DFT results

Compound  Symmetry  Case  Functional  Remark  Displacement threshold energy E_d for creating a stable defect of any kind [eV]  Minimum recoil energy to create a vacancy–interstitial pair of either the recoiling atom or another atom [eV]
SiC  P6_3mc, no. 186  knocked-on carbon atom, 4H, one of the symmetry-inequivalent sites, CN = 4 (Si), 192-atom box, 0 K, PKA directed away from a NN ~3° off the bond line, 68° to the closest NN direction, 112° to c, impact parameter b = 1.6 Å for Si at 3.2 Å downrange  r2SCAN molecular dynamics  not checked against measurements  21.6  21.6